Simulation summary

Cd5HgSe6 (space group R3), Bi substituting for Se (site 3 of 4), 1 in 12 / DFT-r2SCAN / substitutional energy 2.76 eV
FeAg2GeSe4 (space group Pm, monoclinic), antimony on the germanium site, 1 out of 4 / DFT (LDA) (remark: doubtful: it includes the strain energy of another functional's geometry) / substitutional energy 0.46 eV
Ba2LaAu (space group P4mm), Ga substituting for Au, 1 in 8 / MACE-MPA-0 (machine-learned potential) / substitutional energy 0.62 eV
Os4YLa (space group F-43m, cubic), strontium on the yttrium site, 1 out of 4 / AM05 (remark: doubtful: it includes the strain energy of another functional's geometry) / substitutional energy 1.96 eV
SrRu2O6 (space group P-31m), Cl substituting for O, 1 in 18 / rev-vdW-DF2 (remark: doubtful: it includes the strain energy of another functional's geometry) / substitutional energy 1.34 eV
Ta2TiB4 (space group Immm, orthorhombic), niobium on the tantalum site, 1 out of 10 / AM05 (remark: doubtful: it includes the strain energy of another functional's geometry) / substitutional energy 0.07 eV
wurtz-stannite CdAg2GeS4, molybdenum on the silver site, 1 out of 8 / DFT-PBEsol / substitutional energy 2.12 eV
MnY6As2 (space group P31m, trigonal), gallium on the arsenic site, 1 out of 6 / DFT-PBEsol / substitutional energy 1.62 eV
Bi2AgO3F (space group P21/m, monoclinic), calcium on the silver site, 1 out of 4 / DFT (LDA) (remark: doubtful: it includes the strain energy of another functional's geometry) / substitutional energy -4.27 eV
3R-molybdenum disulfide (space group R3m, rhombohedral), rhodium on the molybdenum site, 1 out of 16 / r2SCAN+rVV10 (remark: doubtful: it includes the strain energy of another functional's geometry) / substitutional energy 4.17 eV
In4AsSb3 (space group P-1, triclinic), sulfur on the arsenic site, 1 out of 4 / GAM (remark: doubtful: it includes the strain energy of another functional's geometry) / substitutional energy -1.11 eV
D022 niobium trialuminide (space group I4/mmm, tetragonal), rhodium on the niobium site, 1 out of 9 / AM05 (remark: doubtful: it includes the strain energy of another functional's geometry) / substitutional energy 0.36 eV
germanium diselenide (GeSe2) (space group Fdd2, orthorhombic), rhodium on the germanium site (site 2 of 2), 1 out of 12 / r2SCAN+rVV10 / substitutional energy 0.99 eV
WNi9Sn2 (space group P4/mmm), Cd substituting for Sn, 1 in 8 / PET-MAD-S 1.6 (machine-learned potential) / substitutional energy 0.73 eV
Pd5Ba2B4 (space group C2/m, monoclinic), aluminum on the boron site (9-fold site), 1 out of 12 / DFT-HSE06 (remark: doubtful: it includes the strain energy of another functional's geometry) / substitutional energy 0.77 eV
Cu3Y3Sb4 (space group I-43d, cubic), germanium on the antimony site, 1 out of 16 / PET-MAD-S 1.6 (machine-learned potential) / substitutional energy 0.68 eV
LaCO (space group C2/m, monoclinic), boron on the carbon site, 1 out of 8 / SevenNet-l3i5 (machine-learned potential) / substitutional energy 1.37 eV
TaHfGe (space group I4/mmm, tetragonal), zinc on the germanium site, 1 out of 10 / DFT-r2SCAN / substitutional energy 1.79 eV
PtZnCaGe2 (space group I-4m2, tetragonal), titanium on the calcium site, 1 out of 5 / DFT-r2SCAN / substitutional energy 2.17 eV
Sn8IrCa2 (space group P4/mmm, tetragonal), yttrium on the calcium site, 1 out of 8 / DFT (LDA) (remark: doubtful: it includes the strain energy of another functional's geometry) / substitutional energy -0.09 eV
Ag3AuSc2 (space group P4mm, tetragonal), indium on the gold site, 1 out of 4 / vdW-DF3-opt2 (remark: doubtful: it includes the strain energy of another functional's geometry) / substitutional energy 0.92 eV
W2Rh9Ga (space group P4/mmm), Ta substituting for W, 1 in 8 / DFT-PBEsol / substitutional energy -1.19 eV
rock-salt tin telluride, bismuth on the tellurium site, 1 out of 16 / SCAN+rVV10 (remark: doubtful: it includes the strain energy of another functional's geometry) / substitutional energy 0.78 eV
Al4NiPt3Sr2 (space group C222, orthorhombic), potassium on the strontium site, 1 out of 6 / DFT-HSE06 / substitutional energy 1.93 eV
In4Y3 (space group R-3, rhombohedral), cadmium on the indium site (8-fold site), 1 out of 16 / DFT-r2SCAN / substitutional energy 0.38 eV
VTa7C8 (space group P-1, triclinic), silicon on the carbon site (site 4 of 4), 1 out of 16 / DFT-PBEsol / substitutional energy 2.45 eV
Nb3TiC2N2 (space group R3m, rhombohedral), oxygen on the carbon site (next to 3 Nb and 3 Ti), 1 out of 8 / DFT-HSE06 / substitutional energy -2.58 eV
CuUBa2O6 (space group I4/m, tetragonal), hydrogen on the oxygen site (4-fold site), 1 out of 18 / DFT-PBEsol / substitutional energy 3.06 eV
SnPd2Ca (space group P63/mmc, hexagonal), germanium on the tin site, 1 out of 8 / DFT-HSE06 / substitutional energy 0.36 eV
ZrNiCuSi2 (space group I-4m2), Nb substituting for Zr, 1 in 5 / SevenNet-l3i5 (machine-learned potential) / substitutional energy 1.39 eV
AgInSe2 (space group R-3m), Ni substituting for Ag, 1 in 7 / DFT-r2SCAN / substitutional energy 0.34 eV
BiY3O3 (space group P-1, triclinic), sulfur on the oxygen site (site 3 of 3), 1 out of 12 / DFT-r2SCAN (remark: doubtful) / substitutional energy 2.68 eV